First-principles data

InGa$_{2}$PAs$_{2}$ in P3m1, C$_\text{P}$ (site 2 of 2), 1/8 substitution by DFT (PBEsol) -> calculated HOMO-LUMO gap 0.000 eV
2H-TaS$_{2}$ in P6$_{3}$/mmc, Sn$_\text{Ta}$, 1/8 substitution by rev-vdW-DF2 (remark: doubtful: the cells may differ in a second way, such as a distortion that only some of them made, so their differences needn't come from the stated change) -> electronic density of states near the Fermi level (within about 0.4 eV) 0.523 states/eV per atom
Sr4Mg3 in Cmmm, Ag substituting for Mg, 1 in 12 by HSE06 hybrid DFT -> substitution energy E$_{sub}$ 0.0 eV
CrCo$_{2}$Zn$_{2}$ in I4/mmm, Mn$_\text{Cr}$, 1/5 substitution by HSE06 hybrid DFT (remark: doubtful: the cells may differ in a second way, such as a distortion that only some of them made, so their differences needn't come from the stated change) -> electronic density of states near the Fermi level (within about 0.4 eV) 0.406 states/eV per atom